## cadmium tin phosphide chalcopyrite, Cd-site Sc, 1 in 8
r²SCAN results
remark: doubtful
net spin moment of the cell: 0.407 μB
largest spin moment on one atom: 0.126 μB

## monoclinic Nb2Pt2Ag3Pd5 (Cm)
GGA-PBEsol results
density of states within about 0.4 eV of the Fermi level: 0.481 states/eV per atom
shear modulus (Hill average): 79.23 GPa
Young's modulus (Hill average): 209.5 GPa
highest zone-centre vibration of the computed cell: 212.9 cm⁻¹
energy of mixing from NbPtPd4 and NbPtAg4 in the Cmmm structure: -42.00 meV/atom
Poisson's ratio (Hill average): 0.322

## orthorhombic In3AlP3As (Pmm2), neutral vacant As site, 32-atom cell, from the pure elements
r2SCAN+D4 results
defect formation energy: 2.7 eV

## monoclinic Sc4Ir2In (C2/m)
r2SCAN-L results
calculated band gap: 0.0 eV